Tl-doped 4H-SiC (P6₃mc, 1.56% of Si sites substituted, 7.6×10²⁰ cm⁻³), ordered array of neutral impurities on hexagonal (h) sites, 4 nearest-neighbor C, pure host's r2SCAN lattice, local symmetry 3m, spin-orbit coupling neglected | HSE06 on r2SCAN geometries (remark: not checked against measurements; another form is close in energy, and other methods may prefer it) | change in CBM energy due to doping, with the host atom cores as reference 0.061 eV | unfolded weight at the conduction band edge Ec 97 % | projection of the CBM state onto Tl 0.8 % | energy of the minority-spin conduction band edge relative to the majority-spin edge 0.007 eV
Si:V (Fd-3m, [V] = 3.9×10²⁰ cm⁻³, 0.781% of Si sites), periodic neutral impurities, r2SCAN lattice of the undoped host, spin-orbit coupling neglected | TASK on r2SCAN geometries (remark: not checked against measurements; its carriers are neither clearly free nor bound) | change in CBM energy due to doping, with the host atom cores as reference 0.036 eV | unfolded weight at the conduction band edge Ec 88 % | projection of the CBM state onto V 6.4 % | energy of the minority-spin conduction band edge relative to the majority-spin edge 0.000 eV
ZnO (hexagonal, P63mc) with 6.25% Mn occupancy on the Zn site (2.6×10²¹ cm⁻³), periodic neutral impurities, r2SCAN lattice of the undoped host, spin-orbit coupling neglected | LAK on r2SCAN geometries (remark: not checked against measurements) | change in CBM energy due to doping, with the host atom cores as reference 0.072 eV | unfolded weight at the conduction band edge Ec 99 % | projection of the CBM state onto Mn 2.7 % | energy of the minority-spin conduction band edge relative to the majority-spin edge 0.075 eV